Simulation summary

| Formula | Space group | Method | Mixing energy relative to LaRu2SiP and LaRh2SiP in the I4mm structure [meV atom⁻¹] |
|---|---|---|---|
| RhRuLaSiP | C2 | MACE-MPA-0 (machine-learned potential) | -15.43 |